| formula | case | theory | remark | log10 of the diffusivity's Arrhenius prefactor in cm²/s (charge +1, 100 to 400 °C) |
|---|---|---|---|---|
| interstitial H in amorphous In-Ga oxide (In:Ga = 1:2) | 180-atom sample no. 5 | HSE06 + transition-state theory with r2SCAN prefactors | a learned potential made the glass; the activation energy is too high, to judge by measurements | -0.4 |